First-principles data

[r2SCAN+rVV10] pristine molybdenum (110) substrate, surface Mo atom (bonded to 10 Mo, and to Cl and In of the adsorbate; 0.1 Å above the adsorbate-free surface's top heavy atom) beside reacted InCl3 (split into In (on Mo) and 3 × Cl (on Mo)), coverage = 0.89/nm2 (remark: other products may be lower): shortest Mo–Mo bond = 2.64 Å, max. Mo-Mo bond distance = 3.21 Å, r(Mo_surf–Cl_ads) = 2.51 Å, r(Mo_surf–In_ads) = 3.15 Å